{"formula": "Na2SiTeO6", "sg": "R3", "case": "ion: Na, by: vacancy, directions: 1", "xc": "a learned potential (on structures that it relaxed and DFT didn't)", "Em(V_Na) along the lowest-barrier path (MLIP) [eV]": 0.35}